First-principles data

formula, space group, case, functional, remark, result
β-Si3N4(0001) with 6.0 NH2 and 6.0 NH per nm², -, "band of the C-C stretch of CH bonded to two C and Hf (mixed with the bend of CH bonded to two C and Hf; the highest in wavenumber of 3 such; one mode per cell) at the reacting site after the step N-H* + Hf(MeCp)2Me(OMe) → N-Hf(MeCp)2(OMe)* + CH4, 1.5 nm² cell", rev-vdW-DF2, not checked against measurements; the product may have lower forms, surface-normal component of the infrared intensity per cell 3.4 km/mol
atomic H adsorbed on Rh(111) precovered with 4.0 CHC per nm², -, 1.01 nm² cell, RPBE//rev-vdW-DF2, the same calculation in rev-vdW-DF2 missed its lab check on clean surfaces; the surface itself rearranges, "formation energy with H2(g) as the reference state -0.41 eV; change in adsorbate binding energy from the clean surface (positive = weakened, negative = strengthened) -0.04 eV"
gas-phase reaction HfCl(NH2)3 → HfCl(NH2)2 + NH2, -, -, PBE0-D3(BJ), -, Hf-N internuclear distance to the outgoing ligand in the undissociated reactant 2.012 angstrom; total Mayer-Wiberg bond order to the leaving ligand 1.08; relaxed force constant of the bond that breaks 335 N/m; net Bader charge on the leaving group in the reactant -0.60 e; De to unrelaxed fragments 469 kJ mol⁻¹
polar Pca2₁ phase of Hf0.5Zr0.5O2 with 6.25 cat.% Y and compensating vacancies on 1.56% of O sites, -, "Hf15Zr15Y2O63 SQS (one configuration), (001) film, in-plane strain +1% biaxial, single domain, long axis labelled 1, polarization axis labelled 3 with its sense taken from the fluorite parent", r²SCAN+rVV10, not checked against measurements, stiffness matrix element C11 328 GPa; stiffness matrix element C22 375 GPa; stiffness matrix element C33 363 GPa; stiffness matrix element C23 118 GPa; stiffness matrix element C13 99 GPa; stiffness matrix element C12 120 GPa
the gas-phase reaction CH3C(CH2)CH3 → CH3C(CH2)CH2 + H, -, -, a collision-limit estimate on ωB97M(2)//PBE0-D3(BJ) with Lindemann falloff, not checked against measurements, "common logarithm of an upper bound to k in s⁻¹ at 300 °C, N2 bath gas at 100 Pa -16.4"
"Co(CH2CHCH2)(CO)2 + Si2H6 → Co(CH2CHCH2)(SiH3)2(CO)2 (gas phase, oxidative addition)", -, -, ωB97M-V//ωB97X-D3(BJ), this method missed its lab check on activation energies, 298 K activation enthalpy for the singlet channel measured from the separated-reactant asymptote 28.1 kJ mol⁻¹
gas-phase reaction GaCl2(OH) → GaCl(OH) + Cl, -, -, PBE0-D3(BJ), -, Ga-Cl internuclear distance to the outgoing ligand in the undissociated reactant 2.114 angstrom; total Mayer-Wiberg bond order to the leaving ligand 0.97; relaxed force constant of the bond that breaks 257 N/m; net Bader charge on the leaving group in the reactant -0.57 e; De to unrelaxed fragments 412 kJ mol⁻¹
MoCl3/Mo(110), -, -, detailed balance with unit sticking on optB88-vdW//rev-vdW-DF2, "the same calculation in rev-vdW-DF2 missed its lab check on binding energies; some starts fell apart, so it may be short-lived", log10(kd/s⁻¹) for desorption at 200 °C -32.3; log10(kd/s⁻¹) for desorption at 300 °C -23.5; log10(kd/s⁻¹) for desorption at 400 °C -17.4
4H-SiC, P63mc, "Ti on C's site, on the 2b site with 4 Si neighbours at a mean 1.88 Å", DFT-r2SCAN, this charge state isn't settled, Bader charge on Ti for defect charge state q = 0 0.97 e
bare TiN(100), -, "reaction [C6H5S]* + Ru(EtCp)2 → EtCp* + [C6H5S]Ru(EtCp) (Ru(EtCp)2 = bis(ethylcyclopentadienyl)ruthenium) at a full inhibitor layer of benzenethiol (bound by PhSH → C6H5S* + ½ H2; 2.8 per nm²), less one molecule per cell,, 1.78 nm² cell", rev-vdW-DF2//r²SCAN+rVV10, "not checked against measurements; a lower path may exist; from a constrained structure, not a true saddle", transition-state energy referenced to the reactants at infinite separation 2.24 eV
reaction cyclo[C(C)CHCHCHCH]* → CHCHCHC(C)CH* on Ni-terminated δ-Ni2Si(100) (axes b < a < c), -, -, RPBE//rev-vdW-DF2, not checked against measurements, ΔE_rxn (species adsorbed separately) 0.85 eV
S atom at an interstitial site inside a suspended 1T-HfS2 monolayer, -, -, DFT-HSE06, a further charge may be stable, sole thermodynamically stable charge 0.00 e
[1-210] symmetric tilt grain boundary with (30-34) boundary plane in hcp Zr, -, -, DFT-r2SCAN, r2SCAN puts another bulk phase lower; may depend on the cell's size, minimum Zr-Zr separation 2.83 angstrom
H atom loss from gaseous ZnH(SH) to form Zn(SH), -, -, ωB97M-V//ωB97X-D3(BJ), not checked against measurements, D_0 3.37 eV
the reaction Mo(NH)I3* + H* → Mo(NH)I2* + HI* on Mo/N-terminated β-Mo2N(001), -, -, r²SCAN+rVV10//rev-vdW-DF2, this method puts whole depositions too far uphill; the program warned about an electronic state, ΔE_rxn (species adsorbed separately) 1.79 eV
single gas-phase pair of neutral As and Re atoms, -, "lowest electronic state found, unrestricted calculation", scalar-relativistic r²SCAN, -, spin-squared expectation value ⟨S²⟩ at 0.35 Å 0.00; spin-squared expectation value ⟨S²⟩ at 0.4 Å 2.00; spin-squared expectation value ⟨S²⟩ at 0.45 Å 2.02; spin-squared expectation value ⟨S²⟩ at 0.5 Å 0.00; spin-squared expectation value ⟨S²⟩ at 0.6 Å 0.00; spin-squared expectation value ⟨S²⟩ at 0.7 Å 0.00
F on O's site in amorphous Ga-Zn oxide (Ga:Zn = 1:1), -, "charge -1, as a fluoride ion, with two electrons trapped near it, with F bonded to Ga at 1.83 Å", DFT-r2SCAN, a learned potential made the glass, wavenumber of the highest harmonic normal mode of the defect in a frozen host 465 cm^-1; Bader effective charge of that F -0.80 e
gaseous ZrH3Cl, -, name: chlorotrihydridozirconium, B2GP-PLYP-D3(BJ)//ωB97X-D3(BJ), not checked against measurements, vertical ionization energy 11.06 eV; adiabatic IE with rearrangement upon ionization 8.27 eV; vertical EA 0.74 eV; EA_ad 1.09 eV; vertical detachment energy of the anion 1.35 eV
the gas-phase reaction Mo(OtBu)5 → Mo(OtBu)4 + OtBu, -, -, ωB97M(2)//PBE0-D3(BJ), not checked against measurements; a ground state's spin is unsure, bond dissociation enthalpy at 298 K 272.5 kJ mol⁻¹
clean ruthenium (0001) surface, -, "reaction [C6H15O3Si]* + MoO2Cl2 → Cl* + [C6H15O3Si]MoO2Cl* at a full inhibitor layer of trimethoxy(propyl)silane (bound by Si(nPr)(OMe)3 → SiC6H15O3* + ½ H2; 1.9 per nm²), in-plane cell area 1.57 nm², pressure of the gas 10 Pa", transition-state theory on optB88-vdW//r²SCAN+rVV10, "not checked against measurements; from a constrained structure, not a true saddle; other bonds change too; the adsorbed precursor is ionized, so this holds only at about one per cell; the product can fall back, so it assumes a further step that takes 1 s; the top may be a constrained point on the way into the layer; with estimated vibrations", "log10(r_net / s⁻¹) per site at 250 °C, competing reactions neglected -7.0; log10(r_net / s⁻¹) per site at 400 °C, competing reactions neglected -8.5; log10(r_net / s⁻¹) per site at 550 °C, competing reactions neglected -9.3"
low-density a-InGaZnO4 model with ρ = 5.53 g·cm⁻³, -, "O atom (bonded to 1 In, 1 Ga and 2 Zn; 3.33 Å from the defect) at interstitial H (charge -1; as a hydroxyl; nearest metals Ga at 2.6 Å, Ga at 2.7 Å, Zn at 2.8 Å, In at 2.9 Å and In at 3.0 Å)", LAK on r²SCAN geometries, "such values missed their lab check; a learned potential made the glass; metals trap two of the electrons, and in HSE06 such forms are almost never as stable as charge +1; includes a lasting rearrangement of the glass; the sign means little, as η is near 1", ¹⁷O NMR quadrupolar coupling parameter C_Q 2.34 MHz
TiSi2, "Fddd, No. 70", "migration of the O interstitial, axes a, b, c in order of increasing length, parallel to [100], the fastest direction, 1 bar O2 atmosphere, hypothetical dilute solution without compound formation", r²SCAN+rVV10 + harmonic transition-state theory on rescaled r²SCAN geometries and vibrations, "not checked against measurements; reaching this path from the most stable site may cost more; beyond the dilute limit, so only a formal value", log₁₀ of the permeability Φ (atoms m⁻¹ s⁻¹) at 100 °C 25.7; log₁₀ of the permeability Φ (atoms m⁻¹ s⁻¹) at 400 °C 22.2; log₁₀ of the permeability Φ (atoms m⁻¹ s⁻¹) at 800 °C 20.6
pristine RuAl (110) facet, -, "surface Ru atom (bonded to 6 Al and 4 Ru, and to F of the adsorbate; level with the adsorbate-free surface's top heavy atom) beside adsorbed atomic F, 1.00 nm⁻² coverage", RPBE ΔSCF on r²SCAN+rVV10 geometries, "its lab check passed, but had no case like this; its calibration, in a metal, may not carry over", "EB(Ru 3d5/2) (EF = 0, calibrated to one experimental line) 278.56 eV"
amorphous SiO2 film surface with an areal OH density of 4.1/nm², -, "reaction O-H* + Ru(EtCp)(dmpd) → O-Ru(EtCp)* + Hdmpd (Ru(EtCp)(dmpd) = (2,4-dimethylpentadienyl)(ethylcyclopentadienyl)ruthenium) at a full inhibitor layer of bis(dimethylamino)dimethylsilane (bound by SiMe2(NMe2)2 + H* → SiC4H12N* + C2H7N; 2.1 per nm²), less one molecule per cell,, surface cell area 1.45 nm²", r²SCAN+rVV10, not checked against measurements; one patch of a glass that a learned potential made; the reference layer relaxed to a lower form; the slab has a lower form, "reaction energy to the adsorbed products, relative to the separated reactants 0.08 eV; ΔE_rxn (separated reactants → separated products) 1.19 eV"
W2C, "P-31m, No. 162", migration of the H interstitial, r²SCAN+rVV10 on rescaled r²SCAN geometries, not checked against measurements; reaching this path from the most stable site may cost more, classical (001) in-plane migration barrier (no ZPE) 0.36 eV; ZPE-corrected (001) in-plane migration barrier (ZPE from r2SCAN) 0.45 eV
single gas-phase pair of neutral Si and Zr atoms, -, "Si → Zr (at rest), vs. E_lab, classical scattering on the repulsive part of V(r), lowest state found", scalar-relativistic r²SCAN, not checked against measurements, stopping cross section due to elastic nuclear collisions at 131 eV 182 eV Å²; stopping cross section due to elastic nuclear collisions at 392 eV 320 eV Å²; stopping cross section due to elastic nuclear collisions at 1308 eV 509 eV Å²; stopping cross section due to elastic nuclear collisions at 3924 eV 723 eV Å²
NH2_ads → NH_ads + H_ads on silicon-terminated tetragonal WSi2(112), -, -, r²SCAN+rVV10//rev-vdW-DF2, not checked against measurements, ΔE_rxn (species adsorbed separately) -0.07 eV
gas-phase dissociative ionization e⁻ + Ta(NtBu)(NMe2) → Ta(NMe2) + NtBu⁺ (rearranged) + 2 e⁻, -, -, PBE0-D3(BJ)//ωB97X-D3(BJ), not checked against measurements, reaction threshold energy from thermochemistry at 0 K 11.72 eV
tetragonal (P42/nmc) Hf0.5Zr0.5O2 with P on 12.5% of the cation sites and compensating vacancies on 3.12% of the cation sites, -, "stress-free, one quasi-random Zr14Hf13P4O64 cell", DFT (LDA), "the same calculation in r2SCAN+rVV10 missed its lab check; the tetragonal cell is distorted, and is tetragonal only on average", total energy relative to monoclinic -46.4 meV per formula unit
bare Si(001)-2×1 surface, -, "reaction GeH4(g) → GeH3* + H* (dissociative adsorption; GeH3 goes to the Ge atom and H to the Si atom) at neighbouring atoms of two dimers in one row (bare Si and bare Ge), 2.36 nm² supercell", r²SCAN+rVV10, "a state with two lone dangling bonds may have a lower, spin-polarized form", "ZPE correction to the reaction energy, separated reactants → product 0.05 eV"
polar orthorhombic (Pca21) Hf0.5Zr0.5O2, -, "(001) film under +2% biaxial strain, one quasirandom Hf16Zr16O64 supercell, lowest of the unconstrained polarization-reversal paths found, 32 f.u. reversed", HSE06 on r²SCAN+rVV10 geometries, not checked against measurements; the path passes a structure below both polar states; its saddle is one of uniform reversal, ΔEsw (switching barrier) 10.0 meV per formula unit
an extra Mo atom in hydrogenated amorphous silicon carbide (SiC:H) with 42% H, -, "charge 0, mean over cells' lowest sites", HSE06 on r²SCAN geometries, not checked against measurements; the glass is a bond-switching model, E_sol (ref. free Mo atom) -2.70 eV